First-principles data

r²SCAN gives an In atom (bonded to 5 O; 3.54 Å from the defect) at an O vacancy holding two H (charge +2; as one H on metal and a hydroxyl; the missing O was bonded to 1 In and 3 Zn; nearest metals Zn at 1.9 Å, In at 1.9 Å, Zn at 2.0 Å, Zn at 3.1 Å and Zn at 3.2 Å) in underdense amorphous InGaZnO4 of density 4.75 g/cm³ (remark: such values missed their lab check, which had only other elements; a learned potential made the glass) a QCC C_Q for In-115 of 247 MHz and an EFG tensor asymmetry of 0.82.

scalar-relativistic r2SCAN gives a free pair of neutral germanium and molybdenum atoms (lowest-energy state found, ratio of the interatomic potential to the unscreened nuclear repulsion) (remark: not checked against measurements) a screening function χ at an internuclear separation of 1.3 Å of 0.00274, a screening function χ at an internuclear separation of 1.4 Å of 0.00184, a screening function χ at an internuclear separation of 1.5 Å of 0.00120, a screening function χ at an internuclear separation of 1.6 Å of 0.000736, a screening function χ at an internuclear separation of 1.8 Å of 0.000176 and a screening function χ at an internuclear separation of 2 Å of -8.85e-05.

harmonic transition-state theory on r2SCAN+rVV10//rev-vdW-DF2 gives the reaction BHOC(CF3)(CHC(CF3)(O))* → hfac* + BH* on Ru(0001) (hfac: hexafluoroacetylacetonate) (remark: the same calculation in rev-vdW-DF2 missed its lab check on barriers) a log10(k_1/s⁻¹), forward step, T = 200 °C of 1.1, a log10(k_1/s⁻¹), forward step, T = 300 °C of 3.1, a log10(k_1/s⁻¹), forward step, T = 400 °C of 4.5 and a log10 of the reverse rate coefficient in s⁻¹ per surface site at 300 °C, for unit coverages of the reacting species of 7.0.

r2SCAN+rVV10 predicts that a short-circuited SrVO3/PbZr0.5Ti0.5O3/SrVO3 (001) capacitor with a tetragonal P4mm film and VO2-terminated electrodes (17 cation planes thick, ending in PbO, ordered alloy, cubic perovskite SrVO3 strained to fit the film, abrupt single-domain model, at the interface that the polarization points away from) (remark: not checked against measurements) has an interface distance d from the film's terminal cations to the electrode's first atomic layer of 2.16 Å, a rumpling of the electrode's first atomic plane of 0.14 Å, an area-normalized Bader charge of the adjacent half-electrode of 0.34 e/nm², a mean QTAIM charge of the outermost O atoms in the film of -1.10 e and a max. height of film O above the film's terminating cation layer of 0.36 Å.

r2SCAN + spin-orbit coupling + Boltzmann transport with a constant relaxation time predicts that cubic SrPb3 (Pm-3m) (r²SCAN geometry) (remark: the same calculation in r2SCAN missed its lab check on Hall coefficients for a constant mean free path; the lattice has imaginary phonons at 295 K in one or more functionals) has a normal Hall coefficient at 295 K (low field, negative for n-type conduction) of -3.21 ×10⁻¹⁰ m³/C.

transition-state theory on HSE06-D3(BJ)//r2SCAN+rVV10 with a CCSD(T) cluster correction predicts that the etch step (*O)3Si(CF3) + HCl(g) → (*O)2SiCl(CF3) + *OH (HCl breaking the Si-O back bond) on α-cristobalite SiO2(101) at a single-silanol coverage of 4.9 groups/nm² (1.63 nm² supercell) (remark: r2SCAN+rVV10 missed its lab check on barriers) has a decadic logarithm of the barrier-crossing frequency per vacant site in s⁻¹ from the gas at 1 Torr and 25 °C of -23.4, a decadic logarithm of the barrier-crossing frequency per vacant site in s⁻¹ from the gas at 1 Torr and 250 °C of -12.5, a decadic logarithm of the barrier-crossing frequency per vacant site in s⁻¹ from the gas at 1 Torr and 600 °C of -6.6, a base-10 logarithm of the first-order rate constant in s⁻¹ for reaction of the adsorbed reactant at 25 °C of -19.6, a base-10 logarithm of the first-order rate constant in s⁻¹ for reaction of the adsorbed reactant at 250 °C of -6.3 and a base-10 logarithm of the first-order rate constant in s⁻¹ for reaction of the adsorbed reactant at 600 °C of 0.8.

LAK on r2SCAN geometries gives an O atom (neighbours Zn at 1.90 Å (which has 3 O), Zn at 1.97 Å (4 O), Ga at 2.07 Å (4 O), Zn at 2.11 Å (4 O); 2.58 Å from the defect) at an O vacancy (charge +1; the missing O was bonded to 1 Ga and 3 Zn; nearest metals Ga at 2.0 Å, Zn at 2.1 Å, Zn at 2.3 Å, Zn at 2.4 Å and Zn at 3.5 Å) in gallium zinc oxide (amorphous, 1 Ga per 2 Zn) (remark: a learned potential made the glass; this form is never the stable one in HSE06) a l = 0 component of the spin population in the atom's PAW augmentation sphere of 0.010 electrons and a p-orbital spin population in the atom's PAW sphere of 0.048 electrons.

ωB97M-V//r2SCAN+rVV10 predicts that the reaction O-H* + O-MoO2Cl* → (O)2MoO2* + HCl (later ligand exchange; following O-H* + MoO2Cl2 → O-MoO2Cl* + HCl; the grafted Mo is bonded to two O of the surface) on monoclinic HfO2(-111) with hydroxyl coverages of 2.3 OH/nm² (terminal) and 2.3 OH/nm² (bridging) (surface cell area 1.31 nm²) (remark: not checked against measurements; includes a rearrangement after desorption) has a desorption energy of the gas-phase product of -1.04 eV.

HSE06-D3(BJ)//r2SCAN+rVV10 predicts that the reaction [C6H5N]H* + Ru(EtCp)2 → [C6H5N]Ru(EtCp)* + EtCpH (Ru(EtCp)2 = bis(ethylcyclopentadienyl)ruthenium) at a full inhibitor layer of aniline (bound by aniline + OH* → C6H6N* + H2O; 3.9 per nm²), less one molecule per cell, on amorphous Ta2O5 surface bearing 4.7 OH groups per nm² (1.27 nm² surface unit cell) (remark: not checked against measurements; crowded by its periodic images; one patch of a glass that a learned potential made; the slab has a lower form) has an E_a from the adsorbed state of 3.02 eV.

HSE predicts that Pca2₁ HfO2 with 6.25% Nb on cation sites and 3.12% N on anion sites (cell and ions relaxed to zero stress, single Hf30Nb2O62N2 SQS cell, single-domain state, 1 along the long axis, 3 along P measured from the fluorite phase) (remark: not checked against measurements) has a piezoelectric stress coefficient e33 of -1.36 C/m2, a piezoelectric stress coefficient e31 of -2.33 C/m2, a piezoelectric stress coefficient e32 of -1.68 C/m2, a piezoelectric stress coefficient e15 of -0.42 C/m2 and a piezoelectric stress coefficient e24 of 0.63 C/m2.

r2SCAN+rVV10 gives the clean (100) surface of cubic TaN after uptake of 2.6 O atoms/nm² (surface unit cell of 0.77 nm²) (remark: a rebuilt layer, which a real surface needn't reach; r2SCAN+rVV10's magnetism here may be an artefact; the starting surface has a lower form) a work function Φ of 4.79 eV and a shift in work function (ΔΦ) caused by the surface modification of 1.67 eV.

LAK on r2SCAN geometries predicts that GaAs (space group F-43m) doped with 8.1×10²⁰ cm⁻³ Se occupying 3.7% of the As sublattice (neutral dopants in a periodic supercell, undoped r2SCAN lattice parameters, without SOC) (remark: the same calculation in HSE06 missed its lab check) has a Burstein–Moss shift of the undoped host at the same electron concentration in the rigid-band approximation of 0.661 eV, a rigid-band conductivity effective mass of the pure host at the same free-electron density of 0.217 m₀ and a bare plasma energy for the same number of electrons in the rigid bands of the undoped host of 2.27 eV.

transition-state theory on optB88-vdW//r2SCAN+rVV10 gives the reaction Mo(cht)(CO)3 → Mo(cht)(CO)2* + CO* (Mo(cht)(CO)3 = tricarbonyl(cycloheptatriene)molybdenum) on bare C54 TiSi2(001) surface (cell footprint 1.57 nm², gas pressure set to 10 Pa) (remark: r2SCAN+rVV10 missed its lab check on sticking probabilities; a lower, reacted state exists; a structure isn't fully relaxed; includes a rearrangement of the surface; its electronic state is in doubt; other bonds change too; the adsorbed molecule has a nearly broken bond; the product can fall back, so it assumes a further step that takes 1 s; the slab has a lower form) a log10 of the net rate per site in s⁻¹ at 150 °C, ignoring competing reactions of 1.2, a log10 of the net rate per site in s⁻¹ at 250 °C, ignoring competing reactions of 1.1, a log10 of the net rate per site in s⁻¹ at 350 °C, ignoring competing reactions of 1.0 and a log10 of the net rate per site in s⁻¹ at 450 °C, ignoring competing reactions of 0.9.

r²SCAN gives vacancy-trapped boron in cubic platinum (Fm-3m) (equilibrium vacancies, 1 bar B2H6 + 1 bar H2, compound formation excluded) (remark: not checked against measurements; run without spin, though r2SCAN would give the crystal moments; beyond the dilute limit, so only a formal value) a log10 of the equilibrium concentration of dissolved B in atoms per host atom at 100 °C of 6.5, a log10 of the equilibrium concentration of dissolved B in atoms per host atom at 400 °C of 6.3 and a log10 of the equilibrium concentration of dissolved B in atoms per host atom at 800 °C of 6.3.

HSE06 on r2SCAN geometries gives an O atom (neighbours Ga at 1.89 Å (which has 3 O), Ga at 1.91 Å (4 O), Zn at 2.07 Å (4 O), In at 2.48 Å (6 O); 3.22 Å from the defect) at an O vacancy (charge +1; the missing O was bonded to 2 Ga and 1 Zn; nearest metals Ga at 1.7 Å, Zn at 2.9 Å, Ga at 3.0 Å, Ga at 3.1 Å and Ga at 3.3 Å) in non-crystalline In–Ga–Zn oxide with [In]:[Ga]:[Zn] = 1:3:2 (remark: a learned potential made the glass; this form is never the stable one in HSE06) a l = 0 component of the spin population in the atom's PAW augmentation sphere of 0.006 electrons and a p-orbital spin population in the atom's PAW sphere of 0.048 electrons.

HSE06 on r2SCAN geometries (VASP) predicts that the B-on-Ge substitutional defect at the (0001)-plane I3 (T2) SF in hexagonal germanium (P6_3/mmc) (defect charge of -1) (remark: not checked against measurements) has a segregation energy at the site closest to the fault plane (negative = bound) of -0.009 eV and a segregation energy at the lowest-energy site near the fault (negative = bound) of -0.055 eV.